First-principles data

O interstitial at the asymmetric Σ33 (-2 -13 5)/(-3 -3 2) grain boundary in bcc Mo (misorientation angle 33.6°), site at rank 37 of 90 in descending stability according to a machine-learned interatomic potential, solute atoms per area 0.72 nm⁻²
functional: PBEsol + Landauer transport
remark: the same calculation in r2SCAN missed its lab check on pure metals' clean boundaries
specific resistance added to the clean boundary's: 0.085 fΩ m²
specific resistance: 0.898 fΩ m²
mean electron reflection probability (incident from the (-2 -13 5) grain): 53.4 %
mean electron reflection probability (incident from the (-3 -3 2) grain): 52.6 %
Landauer conductance per area: 0.5900 ×10¹⁵ S/m²